Formula; Space group; System; Functional; Remark; Result
alpha-quartz germanium dioxide; -; (0001) plane strained biaxially by +1.2%; GGA-PBE; -; strain normal to the (0001) plane -0.599 %
Ca₂OTe; R3̄m; -; SevenNet-0 (machine-learned potential); -; energy of formation -2.01 eV per atom
Ge₂Al₂Se₅; P3̄m1; -; PET-MAD-S 1.6 (machine-learned potential); doubtful: it includes the strain energy of another functional's geometry; energy of formation -0.56 eV per atom
TiNiGe2Si2; C2; -; PET-OMat-S (machine-learned potential); -; energy of formation -0.12 eV per atom
Cu₂ClI; Pmc2₁; -; GGA-PBE; -; bulk modulus 41 GPa
In4GaP2As3; Imm2; +2% biaxial strain in the (100) plane; GGA-PBEsol; -; volume 27.2 Å³ per atom
CdZnO₂; P4/mmm; lattice fixed to that of MgZnO₂; MACE-MPA-0 (machine-learned potential); without LO-TO splitting; top optical phonon 642 cm⁻¹
CaNiC₂O₆; R3̄; -; PBE+U; -; volume 10.9 Å³ per atom